First-principles data

Task: estimate the GGA-PBEsol result for the band of the umbrella of CH3 bonded to C (one mode per cell) at the reacting site after the step O-H* + Si(nPr)Cl3 → O-Si(nPr)Cl2* + HCl on α-cristobalite SiO2(101) with 4.9 single silanols per nm² (1.6 nm² cell) (remark: not checked against measurements; the product may have lower forms).
Answer: per-cell infrared absorption intensity for light polarized normal to the surface 1.8 km/mol

Q: What does GGA-PBEsol give for the band of the symmetric N-H stretch of NH2 bonded to Si (4 modes per cell) at the reacting site before the step N-H* + MoO2Cl2 → N-MoO2Cl* + HCl on silicon (100)-(2×1) surface with one NH$_2$ group and one hydrogen atom per dimer and the groups lined up on one side of the row (1.2 nm² surface cell) (remark: not checked against measurements; rough, from few k-points)?
A: The per-cell infrared absorption intensity summed over x and y in the surface plane is 30 km/mol.